Simulation summary

amorphous InGaZnO₄ with a low mass density of 5.53 g cm⁻³, O atom (bonded to 1 In, 1 Ga and 2 Zn; 2.86 Å from the defect) at interstitial H (charge +1; as a hydroxyl; nearest metals Zn at 2.4 Å, Ga at 2.5 Å, Ga at 2.5 Å, In at 2.6 Å and In at 3.0 Å) | r²SCAN (remark: not checked against measurements; a learned potential made the glass; without the cell's charged background, about 0.2 eV higher per unit of positive charge; with the core hole its sign may differ) | initial-state O 1s binding-energy shift (relative to its element's mean in the defect-free film): 0.41 eV | initial-state O 1s binding-energy shift (relative to the same atom without the defect): 0.34 eV